Computed values

| crystal | case | functional | remark | result |
|---|---|---|---|---|
| amorphous mixed oxide of indium, gallium and zinc in the atomic proportions 1:3:2 | Ga atom (bonded to 4 O; 3.46 Å from the defect) at an O vacancy (charge 0; the missing O was bonded to 3 Ga; nearest metals Ga at 1.4 Å, Ga at 1.7 Å, Ga at 2.1 Å, Ga at 3.5 Å and Ga at 3.5 Å) | r2SCAN meta-GGA | such values missed their lab check; a learned potential made the glass | quadrupole coupling C_Q of ⁷¹Ga -14.9 MHz; field-gradient asymmetry η 0.41 |
| InGaZnO4 in the amorphous phase | Ga atom (neighbours O at 1.83, 1.83, 1.84 and 1.89 Å; nearest metal Zn at 2.94 Å; 2.18 Å from the defect) at an O vacancy (charge +2; the missing O was bonded to 3 In and 1 Ga; nearest metals Ga at 2.2 Å, In at 2.2 Å, In at 2.3 Å, In at 2.6 Å and Ga at 3.4 Å) | r2SCAN meta-GGA | such values missed their lab check; a learned potential made the glass; the sign means little, as η is near 1 | quadrupole coupling C_Q of ⁷¹Ga -20.3 MHz; field-gradient asymmetry η 0.94 |
| amorphous In-Ga oxide (In:Ga = 3:1) | Ga atom (bonded to 5 O; 2.57 Å from the defect) at interstitial H (charge +1; as a hydroxyl; nearest metals In at 2.4 Å, Ga at 2.6 Å, In at 2.7 Å, In at 2.9 Å and Ga at 3.2 Å) | HSE06 on r2SCAN geometries | such values missed their lab check; a learned potential made the glass | quadrupole coupling C_Q of ⁷¹Ga -17.3 MHz |
| amorphous mixed oxide of indium, gallium and zinc in the atomic proportions 2:1:1 | Ga atom (bonded to 4 O; 3.64 Å from the defect) at interstitial H (charge +1; as a hydroxyl; nearest metals In at 2.7 Å, In at 2.7 Å, In at 2.8 Å, In at 3.2 Å and Ga at 3.4 Å) | r2SCAN meta-GGA | such values missed their lab check; a learned potential made the glass | quadrupole coupling C_Q of ⁷¹Ga -9.6 MHz; field-gradient asymmetry η 0.60 |
| amorphous Ga-Zn oxide (Ga:Zn = 5:1) | Ga atom (bonded to 4 O at 1.79 to 1.83 Å), defect-free, quenched sample 2 | r2SCAN meta-GGA | such values missed their lab check; a learned potential made the glass; the sign means little, as η is near 1 | quadrupole coupling C_Q of ⁷¹Ga 14.2 MHz; field-gradient asymmetry η 0.95 |
| Ga2O3 in the amorphous phase | Ga atom (bonded to 4 O; 3.74 Å from the defect) at an O vacancy (charge 0; the missing O was bonded to 3 Ga; nearest metals Ga at 1.5 Å, Ga at 1.6 Å, Ga at 2.2 Å, Ga at 3.4 Å and Ga at 3.5 Å) | LAK on r2SCAN geometries | such values missed their lab check; a learned potential made the glass | quadrupole coupling C_Q of ⁷¹Ga 25.6 MHz |
| amorphous mixed oxide of indium, gallium and zinc in the atomic proportions 3:1:1 | Ga atom (bonded to 4 O and 1 H; to 4 O without the defect; 1.84 Å from the defect) at interstitial H (charge -1; as H on metal; nearest metals In at 1.8 Å, Ga at 1.8 Å, In at 3.1 Å, Ga at 3.1 Å and In at 3.4 Å) | r2SCAN meta-GGA | such values missed their lab check; a learned potential made the glass; usually not the lowest form at this charge | quadrupole coupling C_Q of ⁷¹Ga -10.9 MHz; field-gradient asymmetry η 0.42 |
| amorphous InGaO_x (In/Ga = 1/2) | Ga atom (bonded to 4 O; 3.71 Å from the defect) at an O vacancy (charge 0; the missing O was bonded to 1 In and 2 Ga; nearest metals Ga at 1.6 Å, Ga at 1.7 Å, In at 2.2 Å, In at 3.3 Å and Ga at 3.5 Å) | LAK on r2SCAN geometries | such values missed their lab check; a learned potential made the glass | quadrupole coupling C_Q of ⁷¹Ga -10.6 MHz |
| amorphous mixed oxide of indium, gallium and zinc in the atomic proportions 1:2:1 | Ga atom (bonded to 5 O; 3.85 Å from the defect) at interstitial H (charge -1; as H on metal; nearest metals Ga at 1.7 Å, Zn at 1.7 Å, Ga at 2.5 Å, Zn at 2.7 Å and Ga at 3.0 Å) | LAK on r2SCAN geometries | such values missed their lab check; a learned potential made the glass; usually not the lowest form at this charge; includes a lasting rearrangement of the glass | quadrupole coupling C_Q of ⁷¹Ga -10.6 MHz |
| amorphous mixed oxide of indium, gallium and zinc in the atomic proportions 5:1:6 | Ga atom (bonded to 4 O; 2.54 Å from the defect) at an O vacancy (charge +2; the missing O was bonded to 2 In and 1 Ga; nearest metals In at 2.2 Å, Ga at 2.5 Å, Zn at 3.2 Å, Zn at 3.3 Å and In at 3.3 Å) | HSE06 on r2SCAN geometries | such values missed their lab check; a learned potential made the glass; includes a lasting rearrangement of the glass | quadrupole coupling C_Q of ⁷¹Ga 26.3 MHz |